DFT results

Hf₂TiO₃N₂(100) surface in Cmc2₁ by r2SCAN -> surface energy 1.12 J m-2
Sc₃Ni₇B₂ in Cmmm by r2SCAN -> E_form -0.49 eV per atom